We ran r²SCAN+rVV10 on the reaction Ge-Ge + H2S → Ge-SH + H-Ge of one molecule with one Ge-Ge bond in a-GeSe (at one 2.6 Å bond picked for a low transition state, with the attacked Ge bonded to 2 Se and 1 Ge, and the leaving Ge to 2 Se and 2 Ge at angles of 103°, 110° and 127° to the bond, in the product) (remark: a learned potential made the glass; other bonds change too) and found that its Bader charge on Ge at the site of attack is 0.76 e, its net Bader charge on the departing Ge is 0.86 e, its q_Bader(S of the molecule) is -0.40 e and its AIM charge on the hydrogen atom being transferred is -0.28 e.

When Si-H oxidation in Si(SiH3)2(OH)-H by H2O2 with HCl in water (Si cluster model) (3 further explicit waters, etchant at 1 mol/L, its parts already together, multistep oxidation) is calculated with ωB97M-V/SMD//B3LYP-D4 (remark: this method missed its lab check), the Gibbs free energy of the reactant complex relative to the separated reactants at 25 °C is 20.4 kJ/mol, the free energy of TS1 (Si–O formation with H transfer) relative to the isolated reactants at 25 °C is 40.3 kJ/mol, the ΔG of the first intermediate (adduct) vs. separated reactants at 25 °C is 40.3 kJ/mol, the free energy of the hydrogen-transfer transition state TS2 with respect to the isolated reactants at 25 °C is 47.5 kJ/mol, the Gibbs free energy change from the separated reactants to the second intermediate, an adduct, at 25 °C is 37.1 kJ/mol and the Gibbs energy of the third transition state relative to the separated reactants (H-O forms, Si-H breaks, O-O breaks and 3 H transfers, 25 °C) is 104.8 kJ/mol.

When attack of O* on Rh(acac)* forming Rh(CH3C(O)CHC(CH2)O)* and OH* on rhodium (100) (acac: acetylacetonate) is calculated with rev-vdW-DF2 (remark: this method missed its lab check), the energy barrier measured from the isolated adsorbed reactants is 1.09 eV.

When a C dangling bond (backed by three Si) with Sb in place of the C near the interface of SiO2 on the polar faces of 4H-SiC (1.0 Å into the 4H-SiC from interface 2, the C face, (000-1), of 4H-SiC against SiO2) is calculated with TASK (remark: one site in one model; its depth differs with its charge; the same calculation in HSE06 missed its lab check), the Fermi level above the 4H-SiC VBM at which charge states +1 and 0 have equal formation energy is 0.30 eV.

We ran ωB97M-V/SMD//B3LYP-D4 with 12 explicit outer waters on [Mg(C6H5O7)(OH)(H2O)2]²⁻ dissolved in water (octahedral, singlet, ligand bound by 1 alcohol OH and 2 carboxyl O, protonated at coordinated alcohol O; ligand, in any protonation state: citrate) and found that its summed IAO partial charge of the outer waters is -0.64 e.

When the reaction Al(CH3)2Cl* → Al(CH3)Cl* + CH3* on Al/Sc-terminated Al3Sc(111) precovered with 2.5 acac per nm² (2.03 nm² cell, acac: acetylacetonate) is calculated with optB88-vdW//rev-vdW-DF2 (remark: the same calculation in rev-vdW-DF2 missed its lab check on clean surfaces' barriers; the barrier may be too high, as the path starts above the reactants' lowest state; it binds differently on the clean surface; the clean surface's cell may differ in width), the difference in gas-referenced transition-state energy between the covered and clean surfaces (covered − clean) is 0.70 eV.

When a Ga dangling bond (backed by three N) with added OH near the interface of HfO2 on GaN(0001) (0.7 Å into the GaN from interface 1, the Ga face, (0001), of GaN against HfO2) is calculated with DFT-HSE06 (remark: one site in one model; shallow levels aren't counted; a lower structure may be missing; the passivant also bonds to other atoms; its depth differs with its charge), the charge state with the lowest formation energy at every Fermi level in the GaN gap is 0.00 e.

When polar o-Hf0.5Zr0.5O2 co-doped on the cation sublattice with Ba (3.12%) and Ta (6.25%) (stress-free, one quasi-random Zr15Hf14Ta2BaO64 cell, single domain, axis 1 the long one and 3 along the polarization as counted from fluorite) is calculated with DFT-HSE06 (remark: not checked against measurements), the piezoelectric strain constant d33 is -1.8 pm/V, the piezoelectric strain constant d31 is -6.1 pm/V, the piezoelectric strain constant d32 is -1.7 pm/V, the piezoelectric strain constant d15 is -3.7 pm/V, the piezoelectric strain constant d24 is 8.1 pm/V and the effective thin-film piezoelectric constant d33,f, clamped in plane, along c is -3.88 pm/V.

We ran HSE06 on r²SCAN geometries on a Zn atom (bonded to 5 O at 1.94 to 2.16 Å) in indium zinc oxide (amorphous, 2 In per 1 Zn) (defect-free, quenched sample 3) (remark: such values missed their lab check; a learned potential made the glass) and found that its electric quadrupole interaction constant C_Q(⁶⁷Zn) is -18.2 MHz.

When the anatase polymorph of TiO2 with substitution of 1 Ti by La and 1 O by Cl in every 16 formula units (lowest arrangement found, stress-free, space group P1, the ideal anatase cell's axes a ≤ b, single domain at 0 K and fixed strain) is calculated with r²SCAN+rVV10 with PBEsol's Born charges and ε∞ (remark: this method missed its lab check; the cell is polar, so this may be a frozen ferroelectric's response), the mean static relative permittivity is 35.7, the static relative permittivity along the a axis is 41.5, the static relative permittivity along the b axis is 42.4 and the static relative permittivity along the c axis is 23.4.

We ran DFT-HSE06 on Na on Al's site in alpha-Al2O3 in R-3c (charge -1, spin 1/2, about C1 symmetry, nucleus: Al with 6 O at 1.86 to 1.97 Å, 2.92 Å from the atom with the most spin) and found that its ²⁷Al C_Q is 1.30 MHz, its EFG asymmetry parameter η is 0.14, its atomic spin population (Voronoi partitioning) is -0.003 electrons, its local s-channel spin population (PAW-sphere projection) is -0.001 electrons and its N_p↑ − N_p↓ in the atom's PAW sphere is -0.001 electrons.

We ran HSE06 + a hydrogenic model with r²SCAN's band mass on Te replacing As in ordered In0.25Al0.75As in P-43m, cubic (an ordered alloy) (remark: this method missed its lab check) and found that its E(0/+) - E_VBM is 2.10 eV and its E_CBM - E(0/+) is 0.06 eV.

When polar o-ZrO2 co-doped on the cation sublattice with Y (6.25%) and V (6.25%) (stress-free, one quasi-random Zr28Y2V2O64 cell, uniform polarization reversal with the polar and spacer layers swapping roles) is calculated with DFT (LDA) (remark: the same calculation in r2SCAN+rVV10 missed its lab check; real films switch at far lower fields), the E_c (intrinsic, max. path slope, forward) is 9.7 MV/cm and the intrinsic coercive field from the maximum slope of the switching path, backward is 7.8 MV/cm.

We ran HSE06+D3(BJ) on interstitial H near the interface of amorphous HfO2 on monolayer WSe2 (0.3 Å into the monolayer WSe2 from interface 2, bonded to 1 O at charge +1, bonded to 1 Se at charge -1) (remark: one site in one model; one charge is only metastable; includes a wider rearrangement of the stack; the defect moves or rebonds away from this site; its depth differs with its charge; this method missed its lab check; includes rebonding) and found that its Franck–Condon level for the 0 → +1 charge change, measured up from the VBM of monolayer WSe2 is 0.24 eV, its ionic relaxation energy in charge state +1 after a vertical transition from charge state 0 is 3.34 eV and its offset ΔQ of the potential energy minima in the configuration coordinate diagram, +1/0 is 12.5 amu^½ Å.

We ran DFT-r2SCAN on an O atom (bonded to 3 Ga; 2.90 Å from the defect) at an O vacancy holding one H (charge +1; as H on metal; the missing O was bonded to 2 Ga and 1 Zn; nearest metals Ga at 1.8 Å, Ga at 2.2 Å, Zn at 2.4 Å, Ga at 2.9 Å and Ga at 3.1 Å) in gallium zinc oxide (amorphous, 5 Ga per 1 Zn) (remark: not checked against measurements; a learned potential made the glass; without the cell's charged background, about 0.2 eV higher per unit of positive charge; with the core hole its sign may differ) and found that its O 1s binding energy shift without final-state effects, relative to the O average in the defect-free film is 0.71 eV and its initial-state O 1s core-level binding energy shift relative to the same atom in the defect-free structure is 0.05 eV.

When CH3 adsorbed on N(CH3)2-precovered Mo(321) with 3.6 N(CH3)2 per nm² (1.11 nm² cell) is calculated with optB88-vdW//rev-vdW-DF2 (remark: the same calculation in rev-vdW-DF2 missed its lab check on clean surfaces), the surface binding energy of the adsorbate, E_b (negative if bound) is -2.21 eV and the adsorption energy relative to that on the clean surface (positive = destabilized) is 0.55 eV.